Computed values

DFT-PBEsol predicts that ordered HfZr0.25Ti0.75O in No. 8 has a formation energy of -1.84 eV/atom.
DFT-r2SCAN predicts that Nb5Ru in No. 65 has a cell length a of 4.614 Å, a unit-cell parameter b of 13.78 Å, a unit cell dimension c of 3.231 Å, a volumetric mass density of 9.142 g/cm3, a ⟨d_NN⟩ of 2.775 Å and a mean interatomic distance between niobium and its 8 nearest neighbouring atoms of 2.818 Å.
DFT-r2SCAN predicts that a neutral H vacancy (site 1 of 3) in KH3O2 in P21/c (24-atom cell) has a total magnetization of the cell of 1 Bohr magnetons and a largest single-site spin moment (m_max) of 0.283 Bohr magnetons.
TM gives the point defect V_Be^0 (site 1 of 3) in Be3CdZn3S7 in No. 160 (42-atom cell, chemical potentials of the pure elements) (remark: doubtful: it includes the strain energy of another functional's geometry) an energy of formation of 4.13 eV.
rev-vdW-DF2 predicts that a neutral Sn-on-Si antisite (site 3 of 3) in SnGePbSi5 in Cm (32-atom cell, from the pure elements) (remark: doubtful: it includes the strain energy of another functional's geometry) has an energy of formation of 0.25 eV.
DFT-r2SCAN predicts that a (001)-oriented film of SrPd4Bi2 (approximately 11 Å thick, indexed in the ordered unit cell, with Sn on the outermost Bi sites) has a DOS within ~0.2 eV of E_F of 0.527 states/eV per atom.
DFT-HSE06 gives Y3Ga2Ge2 in No. 12 a Debye temperature (elastic) of 352.8 K.
BEEF-vdW gives CaCo2P2(1 0 0) surface in No. 129 (slab thickness = 7.7 Å) a work function φ of 4.10 eV.